First-principles data

calcium hexaboride (CaB6) in Pm-3m, No. 221, (110) surface plane, 11.7 Å film by MACE-MPA-0 (machine-learned potential) => surface energy 2.46 J/m²
CoPtNi in P4/nmm, No. 129, (100) surface plane, 5.3 Å film by SevenNet-0 (machine-learned potential) => surface energy 1.63 J/m²
hcp Ru in P63/mmc, (0001) surface, 12.7 Å film by GGA-PBEsol => surface energy 3.02 J/m²
bismuth-I, (0001) surface plane, 11.6 Å film by GGA-PBEsol => surface energy 0.28 J/m² [measured: Bi (phase not stated): mean surface energy = 0.55 J/m² (523 K, approximate value)]
2H-gallium phosphide, (11-20) surface plane, 5.8 Å film by PBE+D3 (remark: doubtful: it includes the strain energy of another functional's geometry) => surface energy 0.91 J/m² [measured: GaP (F-43m): surface energy = 2.6 J/m² (single crystal, (100) face, indentation bend fracture)]
TaNbAsP in Imm2, No. 44, (010) surface plane, 5.1 Å film by PET-OMAD-S (machine-learned potential) => surface energy 2.66 J/m²
RuPdSi4 in R-3m, (11-20) surface, 6.0 Å film by GGA-PBE (remark: doubtful: it includes the strain energy of another functional's geometry) => surface energy 1.16 J/m²
HfNbNO3 in P21, No. 4, (100) surface plane, 5.0 Å film by PET-OMat-S (machine-learned potential) => surface energy 1.04 J/m²